First-principles data

Q: What does PBE+D3 give for brucite (Mg(OH)<sub>2</sub>) (remark: of the electrons alone, at long wavelengths)?
A: The n is 1.63 and the Δn is 0.0100.
When it is measured, the refractive index is 1.58 (brucite, at 589 nm) and the size of the birefringence is 0.021 (brucite).

Task: estimate the r2SCAN+D3 result for double perovskite Ba<sub>2</sub>ZnWO<sub>6</sub> (remark: of the electrons alone, at long wavelengths).
Answer: n 2.14 and Δn 0.000